DFT results

At the rev-vdW-DF2//r²SCAN+rVV10 level, the reaction O-H* + WF6 → O-WF5* + HF (first ligand exchange) on α-quartz SiO2(0001) with 9.7 geminal silanols per nm² (cell area 1.44 nm²) (remark: not checked against measurements) shows an adsorption energy before reaction (negative if bound) of -0.24 eV, a reaction energy (from the separated reactants to the separated products) of 0.45 eV, a reaction energy (from the separated reactants to the separated products, at the best site found) of 0.39 eV, a reaction energy (from the separated reactants to the adsorbed products, before desorption) of 0.67 eV and a desorption energy of the gaseous product of -0.22 eV.
At the RPBE//r²SCAN+rVV10 level, the etch step (*N)2(*NH)SiF + HF(g) → (*N)(*NH)SiF2 + *NH (HF breaking the Si-N back bond (to *N)) on F/NH-terminated a-Si3N4 (4.3 F/nm², 4.3 NH/nm²) (at the Si atom initially bonded to one F (1.59 Å) and three N (1.69, 1.80, 1.84 Å), 1.80 Å bond cleaved, 1.16 nm² surface cell) (remark: not checked against measurements; one patch of a glass that a learned potential made; one site of one small amorphous model; the surface is metastable, as it has a lower form) shows an adsorption energy before reaction (negative if bound) of -0.25 eV and a reaction energy (from the separated reactants to the product, at the best site found) of -1.71 eV.
At the ωB97M-V//r²SCAN+rVV10 level, the reaction N-H* + SiH2Cl2 → N-SiH2Cl* + HCl (first ligand exchange) on NH2/H-terminated Si(100)-(2×1), one of each per dimer, with all NH2 groups on the same side of the dimer row (1.18 nm² supercell) (remark: not checked against measurements) shows an adsorption energy before reaction (negative if bound) of -0.48 eV.
According to RPBE//r²SCAN+rVV10, the reaction O-AlBr2* + H2O → O-AlBr(OH)* + HBr (co-reactant's ligand exchange; following O-H* + AlBr3 → O-AlBr2* + HBr; the grafted Al is bonded to one O and two OH of the surface) on hydroxylated α-Al2O3(0001), with 15.3 bridging OH per nm² (1.37 nm² cell) (remark: not checked against measurements) has an adsorption energy before reaction (negative if bound) of -0.25 eV.